Simulation summary

According to r²SCAN+rVV10, a shorted metal/ferroelectric/metal capacitor with P4mm BaTiO3 (001) on SrO-ended SrRuO3(001) (bottom) and under SrO-ended SrMoO3(001) (top) (17 cation planes thick, ending in TiO2, cubic perovskite SrRuO3 and cubic perovskite SrMoO3 strained to fit the film, abrupt single-domain model, polarized away from the top interface, reached by spontaneous reversal from the opposite polarity, planes counted from the interface that the polarization points away from) (remark: not checked against measurements) has a layer-averaged cation Bader charge (cation layer 13) of 2.29 e, a layer-averaged cation Bader charge (cation layer 14) of 1.56 e, a layer-averaged cation Bader charge (cation layer 15) of 2.29 e, a layer-averaged cation Bader charge (cation layer 16) of 1.56 e and a layer-averaged cation Bader charge (cation layer 17) of 2.28 e. According to r²SCAN-D4//ωB97X-D3(BJ), the gas-phase dissociative ionization e⁻ + W(CO)5(thf) → W(CO)4(thf)⁺ + CO + 2 e⁻ (thf: tetrahydrofuran) (remark: not checked against measurements) has a reaction threshold energy from thermochemistry at 0 K of 9.02 eV. According to TASK on r²SCAN+rVV10 geometries, a shorted Hf0.5Zr0.5O2-based FeCAP (Pca21 phase, (111) orientation) with Rh(111) electrodes (6 cation planes thick, ordered alloy, fcc Rh strained to fit the film, abrupt single-domain model, polarization counted from cubic fluorite, with 1/2 O removed and 1/2 F added for each outermost cation at its top interface, at the top electrode) (remark: the same calculation in r2SCAN+rVV10 missed its lab check; includes any change in the interface's bonding) has an electron barrier with polarization pointing away from the electrode minus that with it pointing toward the electrode of -0.27 eV. According to rev-vdW-DF2, the reaction AlH(hfac)* → Al(hfac)* + H* on Al/Cu-terminated θ-CuAl2(101) (hfac: hexafluoroacetylacetonate) has a r(Al···H) of the scissile bond in the transition structure of 2.60 Å, a ν_imag of the transition state (magnitude, slab frozen) of 269 cm⁻¹, a net QTAIM charge on the adsorbate in the transition state of -1.23 e and a ΔE_ZPE‡ for the forward reaction of -0.06 eV. At the r²SCAN+rVV10 level, a surface Zn atom (bonded to 4 O; 2.5 Å below the adsorbate-free surface's top heavy atom) beside the adsorbed product of the step O-AlEt2* + H2O → O-AlEt(OH)* + C2H6 (earlier: AlEt3 monomer binds at O-H and loses Et as C2H6) on amorphous InGaZnO4 surface at a coverage of 6.9 OH per nm² (θ = 0.86 nm⁻²) (remark: one small patch, and a learned potential made the glass; the surface is metastable, as it has a lower form; the product may have lower forms) shows a Zn-O bond length (min) of 1.88 Å and a longest Zn–O bond of 2.04 Å. According to r²SCAN+rVV10//rev-vdW-DF2, CH3OH(a) → CH3O(a) + H(a) on the Mo(110) surface with a preadsorbed oxygen density of 8.0 atoms/nm² (periodic surface cell of 1.12 square nanometres) (remark: not checked against measurements) has an energy change of the surface reaction, each species adsorbed on its own of -1.34 eV. At the DD-r²SCAN level, a pair made of nitrogen incorporated on the carbon sublattice and chlorine incorporated on the carbon sublattice in 4H-silicon carbide (lowest formation energy configuration for each q) (remark: not checked against measurements) shows a (+2/+1) level relative to the valence band maximum of 2.32 eV, a pressure derivative of the (+2/+1) level position above the valence-band maximum of 5 meV/GPa and a ∂(E_CBM − ε(+2/+1))/∂P of -2 meV/GPa. According to RPBE//r²SCAN+rVV10, the reaction AsH3(g) + CH3* → AsH2* + CH4(g) (exchange with a surface group; the molecule's H atom bonds to the surface group's C atom, and the rest of the molecule stays on the surface) at a surface In atom at the trench's edge on β2 phase of the otherwise clean InAs(001)-(2×4) surface (H on an adjacent As, 2.96 nm² surface cell) (remark: not checked against measurements) has an adsorption energy before reaction (negative if bound) of 0.03 eV, a reaction energy with both reactants and products at infinite separation of -0.62 eV, a best-site reaction energy including product desorption, from separated reactants to separated products (best of the sites found) of -1.03 eV, a reaction energy to the adsorbed product state, referenced to the separated reactants, before desorption of -0.47 eV and an E_des of the gaseous product of -0.14 eV.